First-principles data

Formula  Symmetry  System  Theory  Remark  Result
BiAlO3  Pcca  neutral O vacancy, O-rich  r²SCAN+rVV10  -  ΔEf 4.8 eV
Mn3Al2Ge  No. 65  -  DFT-r2SCAN  -  magnetisation with non-collinear order allowed 0.00 T; energy gain of the most stable spin configuration, collinear or otherwise, over ferromagnetic alignment 111 meV per magnetic atom
rock salt yttrium nitride  -  -  the study of doping limits (r²SCAN, against HSE06's band edges)  -  n-type doping limit (E_CBM − EF) -2.44 eV; p-type Fermi level limit above Ev 0.07 eV
Ti4TaV  No. 12  -  DFT-r2SCAN  -  modulus of rigidity (G) 37 GPa; elastic modulus (E) 100 GPa
Cu4AgZn5  No. 123  (105) slab  DFT-r2SCAN  -  surface formation energy 1.3 J/m2
MnZr2N3  No. 71  neutral N monovacancy, μ_N at the N-rich limit  DFT-r2SCAN  -  ΔEf 1.8 eV
Fe3Co3Si2  No. 160  -  r²SCAN+rVV10  -  ρ 7.72 g/cm^3; energy relative to competing phases -3 meV/atom; atomisation energy per atom 5.32 eV atom⁻¹; N(EF) 0.18 per eV per atom
EuGeBr  No. 164  -  r²SCAN+rVV10  the magnetic order is undecided  total magnetic moment per atom 2.3 μB/atom
Zn3TeS2  Cc  -  DFT-r2SCAN  -  modulus of rigidity (G) 32 GPa; elastic modulus (E) 82 GPa
Sm3Au3Bi4  No. 220  (100) slab  r²SCAN+rVV10  -  surface formation energy 1.1 J/m2
SrNiIn4  No. 51  (001) slab  DFT-r2SCAN  on (001), N next to Sr, H to In and Sr  ΔE‡_diss(NH3*, r²SCAN) 1.10 eV; energy barrier for dissociating gaseous NH3 on the surface (r²SCAN) 0.33 eV; transition-state energy ETS for dissociative adsorption of NH3 (r²SCAN) 0.332 eV
Ti3GeO8  Cmmm  -  DFT-HSE06  -  theoretical direct band gap 3.20 eV; theoretical Eg (with SOC) 3.20 eV; ρ 4.74 g/cm^3; energy relative to competing phases 45 meV/atom